Calculations on AgCuCl2 [P3m1, trigonal] with RPBE yield a cell volume per atom of 25.8 Å3/atom.
With DFT-PBE, we obtain for LiNiO6Cl [P312, trigonal] (+2% (11-20) biaxial strain, out-of-plane dimension fixed) an orientationally averaged effective hole mass (harmonic average) of 4.227 m_e, a strain energy Es of 3.599 meV atom⁻¹ and a mean in-plane stress (negative in compression) of 3.344 GPa.